1. single-silanol-terminated (101) surface of α-cristobalite SiO₂ with a hydroxyl density of 4.9 nm⁻², etch step (*O)3Si(SH) + HCl(g) → (*O)3SiCl + H2S(g) (HCl replacing SH), supercell cross-section 1.63 nm²: HSE06-D3(BJ)//r²SCAN+rVV10 with a ωB97M-V cluster correction (remark: r2SCAN+rVV10 missed its lab check on barriers; a higher saddle may lie on the way; a lower path may exist; the saddle covers only a later part of the step) activation barrier (from the adsorbed state) 1.39 eV, overall barrier (largest rise from any state to a later one, desorption included) 1.39 eV
2. the reaction SiH2I2* → SiH2I* + I* on Si-terminated Mo3Si(110) precovered with 14.8 F per nm², 1.35 nm² cell: harmonic transition-state theory on RPBE//rev-vdW-DF2 (remark: the layer has a lower arrangement that the search missed; the surface itself rearranges; counts from the reactant's rearranged layer; the top may be too high, as its layer is in a higher form than the reactant's; may include a further rebuilding of the surface; only an estimate, as no saddle converged) log10 of the reaction probability per collision from the gas (300 °C, if the layer doesn't block it) -41.2
3. a single W adatom on Cu(100) with Ag in a quarter of its top layer: transition-state theory on RPBE with r²SCAN+rVV10's prefactor (remark: not checked against measurements; the adatom is metastable, as it's lower once it enters or rearranges the surface; the added element's arrangement is assumed; the prefactor is assumed, and may be tenfold off) rate per path of exchange with a surface atom (25 °C) 1.3e+08 s⁻¹, rate per path of exchange with a surface atom (100 °C) 9.8e+08 s⁻¹, rate per path of exchange with a surface atom (250 °C) 1e+10 s⁻¹, rate per path of exchange with a surface atom (400 °C) 3.7e+10 s⁻¹
4. uncoated rutile-phase SnO₂(110), ordered monolayer of the sulfonic acid C4H10O3S (R-SO3H → RSO3* + H*, R = butyl, H* on a surface anion), molecular coverage 3.11 nm⁻², 2 per periodic cell: r²SCAN+rVV10 on rev-vdW-DF2 geometries (remark: not checked against measurements; sensitive to the slab's thickness) reaction energy per molecule (from the uncoated surface and the gas, negative if favourable) -3.28 eV
5. gas-phase reaction BCl₃ + PH₃ → BCl₂PH₂ + HCl: r²SCAN-D4//ωB97X-D3(BJ) (remark: the same calculation in ωB97M-V missed its lab check on activation energies) activation enthalpy at 298 K (from separated reactants, singlet path) 110.1 kJ/mol
6. Al3Ta in I4/mmm, added Ta atom, having taken the site of one Al, which it pushed off, D022 structure: RPBE + dilute-defect thermodynamics (remark: not checked against measurements; a host atom left its site as it relaxed; may not be converged with the cell's size) effective formation energy at low temperature (stoichiometric crystal) 5.04 eV
7. wurtzite ZnO with Hf on 2.08% of the cation sites and compensating vacancies on 2.08% of the cation sites, stress-free, one quasi-random Zn46HfO48 cell, uniform polarization reversal through the layered hexagonal structure: r²SCAN+rVV10 (remark: not checked against measurements) switching barrier 76.2 meV per formula unit, energy of the reversed state relative to the start, with the dopants left in place 0.0 meV per formula unit, spontaneous polarization (half the charge switched along c) 80.1 μC/cm²
8. aqueous conversion of [Te(C6H4O2)(OH)2] (seesaw, singlet, ligand bound by 2 phenolic O) to [Te(C6H4O2)(OH)2(H2O)] (square pyramidal, singlet, ligand bound by 2 phenolic O), balanced by liquid water; ligand, in any protonation state: catecholate: ωB97M-V/SMD//B3LYP-D4 with no outer waters (remark: not checked against measurements) standard Gibbs energy change at 25 °C 8.4 kJ/mol
9. rutile GeO₂ in P4₂/mnm, V_O-Ga_Ge pair, charge 0, spin 1/2, about Cs symmetry, nucleus: O with 2 Ge at 1.86 to 1.88 Å and 1 Ga at 1.89 Å, 1.86 Å from the atom with the most spin: DD-PBE0 on HSE06 geometries (remark: this charge is never the stable one) isotropic ¹⁷O hyperfine coupling a -130 MHz, axial ¹⁷O hyperfine coupling b (A∥ = a + 2b) -11.6 MHz, quadrupole coupling eQVzz/h of ¹⁷O 8.12 MHz, net spin on the atom (in its Voronoi cell) 0.083 electrons
10. polar orthorhombic (Pca21) ZrO₂ with Lu on 6.25% of the cation sites and compensating vacancies on 1.56% of the O sites, Zr₃₀Lu₂O₆₃ SQS (one configuration), (111) film strained biaxially by -2%, collective polarization reversal, o-t-o path: LDA (remark: not checked against measurements; probably an upper bound) switching barrier 19.8 meV per formula unit
11. cubic diamond (C), Sn_C-Mg_C pair, charge -1, spin 1/2, about C1 symmetry, nucleus: C with 3 C at 1.49 to 1.53 Å and 1 Mg at 2.00 Å, 2.14 Å from the atom with the most spin: HSE06 isotropic ¹³C hyperfine coupling a 175 MHz, axial ¹³C hyperfine coupling b (A∥ = a + 2b) 35.6 MHz, net spin on the atom (in its Voronoi cell) 0.302 electrons, net s spin on the atom (in its PAW sphere) 0.029 electrons, net p spin on the atom (in its PAW sphere) 0.193 electrons
12. solid Fe(C11H5F6N3)(hfac)2 (C11H5F6N3 has SMILES FC(F)(F)c1cc(C(F)(F)F)nc(-c2ccccn2)n1), crystal of discrete molecules packed in P21/c, 4 f.u. in the primitive cell: PBE0-D4//rev-vdW-DF2 (remark: the same calculation in rev-vdW-DF2 missed its lab check on differences between like compounds) static sublimation energy (no vibrations) 151.0 kJ/mol, sublimation enthalpy at 298 K (estimated as the static energy minus 2RT) 146.0 kJ/mol, D4 dispersion part of the static sublimation energy 156.1 kJ/mol
13. amorphous oxide of In and Zn in the atomic ratio 5:1, O atom (bonded to 2 In and 2 Zn at 2.09 to 2.17 Å), quenched sample no. 3, free of defects: r2SCAN (remark: such values missed their lab check; a learned potential made the glass) quadrupole coupling C_Q of ¹⁷O 3.07 MHz, field-gradient asymmetry η 0.79
14. beta-N₄Si₃, Naᵢ, q = +1, defect density 1×10²⁰ cm⁻³, RTA at 300 K, without phonon-carrier scattering: HSE06 (partly with r²SCAN force constants) + T-matrix and Boltzmann transport (remark: the same calculation in r2SCAN missed its lab check on dopants that give free carriers; the defect's scattering is probably a little low; this method makes the pure crystal's conductivity far too high; rough, as an atom is too loosely held to be harmonic) phonon frequency (below which 50% of the heat is carried) 4.5 THz, phonon mean free path (below which 50% of the heat is carried) 240 nm
15. aminated m-HfO₂(001) surface with bridging NH₂ and bridging OH coverages of 3.8 and 3.8 nm⁻², respectively, O atom (in C5HF6O2; bonded to C; accepting an H bond from O) of reacted hexafluoroacetylacetone (enol) (split into C5HF6O2 (on Hf) and H (on O)), adsorption density 0.95 nm⁻²: r²SCAN ΔSCF on r²SCAN+rVV10 geometries (remark: its lab check passed, but had no case like this; the surface is metastable, as it has a lower form; other products may be lower) core-level O 1s binding energy (from the vacuum level of the adsorbate-free surface, calibrated to one measured line) 536.32 eV, core-level O 1s binding-energy shift (relative to the substrate's own line) 1.61 eV, initial-state part of the O 1s shift (relative to the substrate's own line) 0.90 eV, final-state (screening) part of the O 1s shift (relative to the substrate's own line) 0.71 eV
16. the gas-phase ligand exchange WOF4 + SiH(CH3)3 → WH(O)F3 + SiF(CH3)3: r²SCAN-D4//ωB97X-D3(BJ) (remark: not checked against measurements) reaction enthalpy at 298 K -10.4 kJ/mol
17. gas-phase reaction MoCp2 + Si(OH)2(OSiH3)2 → MoH(OSi(OH)(OSiH3)2)Cp2, second reactant: a molecular model of a geminal silanol; surface modeled: silica: r²SCAN-D4//ωB97X-D3(BJ) (remark: not checked against measurements) reaction enthalpy at 298 K -139.3 kJ/mol
18. amorphous In-Ga-Zn-O (In:Ga:Zn = 2:1:1), O atom (neighbours Zn at 1.87 Å (which has 4 O), Ga at 1.93 Å (5 O), In at 2.11 Å (5 O); 2.56 Å from the defect) at interstitial H (charge -1; as H on metal; nearest metals In at 1.8 Å, In at 2.1 Å, In at 2.8 Å, Ga at 3.1 Å and In at 3.2 Å): r²SCAN ΔSCF (remark: not checked against measurements; a learned potential made the glass; usually not the lowest form at this charge; without the cell's charged background, about 0.2 eV higher per unit of positive charge) core-level O 1s binding-energy shift (relative to its element's mean in the defect-free film) -0.44 eV
19. gaseous SiMe(OMe)2, name: dimethoxo(methyl)silicon: binary-encounter-Bethe (BEB) theory on G0W0 levels//ωB97X-D3(BJ) (remark: not checked against measurements) electron-impact ionization rate coefficient (Maxwellian electrons, kT = 2 eV) 4.7e-16 m³/s, electron-impact ionization rate coefficient (Maxwellian electrons, kT = 3 eV) 3.3e-15 m³/s, electron-impact ionization rate coefficient (Maxwellian electrons, kT = 5 eV) 2e-14 m³/s, electron-impact ionization rate coefficient (Maxwellian electrons, kT = 10 eV) 1.1e-13 m³/s
20. amorphous In-Ga-Zn-O (In:Ga:Zn = 3:1:2), O atom (bonded to 2 In and 2 Zn; to 3 In and 1 Zn without the defect; 2.24 Å from the defect) at interstitial H (charge -1; as H on metal; nearest metals Zn at 1.7 Å, In at 1.8 Å, In at 2.8 Å, In at 2.8 Å and Ga at 3.4 Å): HSE06 on r²SCAN geometries (remark: such values missed their lab check; a learned potential made the glass; usually not the lowest form at this charge; the sign means little, as η is near 1) quadrupole coupling C_Q of ¹⁷O -2.05 MHz
21. AgAlP₂S₆ monolayer isostructural with monolayer CuInP₂S₆, relaxed from polar initial geometry, dipole pointing upward: PBEsol with spin-orbit coupling (remark: not checked against measurements; it has no polar well) valence band maximum relative to the vacuum above (at M) -5.767 eV, conduction band minimum relative to the vacuum above (at Γ) -3.738 eV
22. CoAl in Pm-3m, under a constant hydrostatic pressure of 8 GPa, in tension along [111], other stresses relaxed, stress and strain counted from the hydrostatic state: r2SCAN (remark: run without spin, though a magnetic state lies lower at the highest stress) distance between the Co-Al neighbours that the load stretches most (at 12.5% tensile strain) 2.714 Å, distance between the Co-Al neighbours that the load stretches most (at 15% tensile strain) 2.774 Å, distance between the Co-Al neighbours that the load stretches most (at 17.5% tensile strain) 2.834 Å, distance between the Co-Al neighbours that the load stretches most (at 20% tensile strain) 2.895 Å, distance between the Co-Al neighbours that the load stretches most (at 22.5% tensile strain) 2.955 Å, distance between the Co-Al neighbours that the load stretches most (at 25% tensile strain) 3.015 Å
23. hexagonal La₂O₃, Cr_La, M_tot = 5 μ_B at q = -2, M_tot = 4 μ_B at q = -3: HISS + one-dimensional multiphonon theory with HSE06 coupling (remark: one charge is never the lowest (negative U); the spin is unsure; it has rearranged away from the named sites; such values missed their lab check badly, and real capture can be far faster) direct multiphonon capture cross-section at 300 K (electron capture at charge -2) 2.7e-18 cm²
24. 4H-SiC in P63mc, Mg on Si's site next to interstitial C, 4H polytype, charge +1, spin 1/2, on the quasi-cubic site of Si, about Cs symmetry, nucleus: Mg with 5 C at 1.89 to 2.11 Å and 3 Si at 2.32 to 2.55 Å, part of the defect, 1.91 Å from the atom with the most spin: HSE06 (remark: the isotropic part lacks core polarization) principal ²⁵Mg hyperfine value (smallest in size) -1.56 MHz, principal ²⁵Mg hyperfine value (middle in size) -1.61 MHz, principal ²⁵Mg hyperfine value (largest in size) -6.46 MHz